DFT results

formula	case	theory	remark	result
reaction Cu(dmap)2* → Cu(CH3N(CH2)CH2CH(CH3)O)(dmap)* + H* on Al/Cu-terminated θ-CuAl2(101)	dmap: 1-dimethylamino-2-propoxide	harmonic transition-state theory on optB88-vdW//rev-vdW-DF2	the same calculation in rev-vdW-DF2 missed its lab check on barriers; the surface itself rearranges; it probably has a faster way to split	log10 of the backward rate constant in s⁻¹ (300 °C, per site at unit coverages) -2.2
bare Ge(100), with buckled dimers (p(2×2))	N atom (bonded to 2 N) of intact adsorbed benzotriazole, coverage 0.78 per nm²	HSE06 ΔSCF on r2SCAN+rVV10 geometries	not checked against measurements; less sure, as electrons probably drifted into a level that the hole pulls down	core-level N 1s binding-energy shift (relative to N bonded to 2 N in gaseous benzotriazole) -0.91 eV